Calculated properties

compound & symmetry & system & theory & small-strain shear modulus [GPa] \\
\hline
BN & P6_3/mmc & layered hexagonal structure, in shear on (0001) along [2-1-10], other stresses relaxed & r2SCAN+rVV10 & 6.2 \\
CSi & P6_3mc & 6H polytype, in shear on (0001) along [1-100], other stresses relaxed & DFT-r2SCAN & 176 \\
O2Si & P4_12_12 & α-cristobalite structure, in shear on (010) along [100], other stresses relaxed & DFT-r2SCAN & 27.9 \\
hafnium carbide HfC & Fm-3m & in shear on (111) along [11-2], other stresses relaxed & DFT-r2SCAN & 203 \\
CdTe & F-43m & in shear on (110) along [1-10], other stresses relaxed & DFT-r2SCAN & 8.5 \\
indium nitride InN & P6_3mc & wurtzite structure, in shear on (0001) along [1-100], other stresses relaxed & DFT-r2SCAN & 51 \\
vanadium silicide VSi2 & P6_222 & C40 structure, in shear on (0001) along [-12-10], other stresses relaxed & DFT-r2SCAN & 146 \\
Ti-Al compound TiAl & P4/mmm & L10 structure, in shear on (110) along [1-10], other stresses relaxed & DFT-r2SCAN & 50 \\